DFT results

NbRu2Ir in Fm-3m / PW91 / DOS within ~0.2 eV of EF 2.066 states/eV per atom / average vF 2.302 10⁵ m/s
Ba₄BiSb in I4mm, (001) biaxial strain, ε = -3% / TPSS (remark: doubtful) / DOS within ~0.2 eV of EF 0.693 states/eV per atom
Au₃Ag₃Sn₂ in P4mm, 10 GPa / r²SCAN / DOS within ~0.2 eV of EF 0.258 states/eV per atom
TiS in P6₃/mmc, uniaxial strain ε = -1.5% along [112̄0] / vdW-DF-C09 / DOS within ~0.2 eV of EF 0.511 states/eV per atom / E_strain 1.636 meV per atom / uniaxial tensile stress (negative in compression) -2.678 GPa
HfNbCr₂Mo₄ in P4/mmm / GGA-PBEsol (remark: doubtful: the average over energy may be far from the value at the Fermi level itself, and can even change the other way) / DOS within ~0.2 eV of EF 0.682 states/eV per atom
fcc Al / revTPSS / DOS within ~0.2 eV of EF 0.388 states/eV per atom / average vF 14.82 10⁵ m/s
rock-salt TaC in Fm-3m / GGA-PBEsol / DOS within ~0.2 eV of EF 0.313 states/eV per atom / average vF 9.604 10⁵ m/s
VMoC₂ in R3̄m / SCAN / DOS within ~0.2 eV of EF 0.536 states/eV per atom / average vF 5.369 10⁵ m/s
Y₃ScCu₄ in Im3̄m, (001) biaxial strain, ε = -1.5% / GGA-PBEsol / DOS within ~0.2 eV of EF 0.650 states/eV per atom
ZrNb₃C₄ in R3̄m / r²SCAN / DOS within ~0.2 eV of EF 0.314 states/eV per atom
Nb3Cu in Pm-3m, on the lattice of Zr3Cu / MS2 / DOS within ~0.2 eV of EF 1.592 states/eV per atom / average vF 2.966 10⁵ m/s
Co₅Mo₃ in R32 / DFT-LDA (remark: doubtful) / DOS within ~0.2 eV of EF 1.261 states/eV per atom
PtAu₂ in Cmcm / GGA-PBE (remark: doubtful) / DOS within ~0.2 eV of EF 0.390 states/eV per atom
ZrTa2Si6 in C222, -2.4% biaxial strain in the (010) plane / GGA-PBE / DOS within ~0.2 eV of EF 0.214 states/eV per atom / E_strain 25.16 meV per atom / avg. in-plane stress (+ = tension) -11.39 GPa
PbIn₂S₂Te₂ in R3m / DFT-LDA / DOS within ~0.2 eV of EF 0.606 states/eV per atom
ZrSnSe₂Te₂, sheet, uniaxial strain εxx = +1.2%, x ∥ shortest lattice vector / GGA-PBEsol (remark: doubtful) / DOS within ~0.2 eV of EF 0.305 states/eV per atom / E_strain 0.852 meV per atom
MnP-type NiSi in Pnma, +1.2% uniaxial strain along [001] / DFT-LDA / DOS within ~0.2 eV of EF 0.267 states/eV per atom / E_strain 0.665 meV per atom / uniaxial tensile stress (negative in compression) 1.466 GPa
MoTe₂, sheet, strained +1.5% along both in-plane axes / GGA-PBE (remark: doubtful) / DOS within ~0.2 eV of EF 0.206 states/eV per atom
In₂BSb₃ in Imm2, +2.4% [001] uniaxial strain, lateral dimensions fixed / GGA-PBEsol / DOS within ~0.2 eV of EF 0.087 states/eV per atom / E_strain 4.210 meV per atom / uniaxial tensile stress (negative in compression) 2.007 GPa
NbWSe₄, sheet, strained +0.5% along both in-plane axes / GGA-PBE / DOS within ~0.2 eV of EF 0.567 states/eV per atom
ordered LiCa₂Zn₀.₅Cd₀.₅ in R3̄m / WC / DOS within ~0.2 eV of EF 0.976 states/eV per atom
NbWS3Se in P3m1 / LAK (remark: doubtful: the average over energy may be far from the value at the Fermi level itself, and can even change the other way) / DOS within ~0.2 eV of EF 0.440 states/eV per atom
TiVMn in Imma / r²SCAN / DOS within ~0.2 eV of EF 0.551 states/eV per atom
GaVO₂Se₂ in P6̄m2 / PBE+D3(BJ) (remark: doubtful) / DOS within ~0.2 eV of EF 0.432 states/eV per atom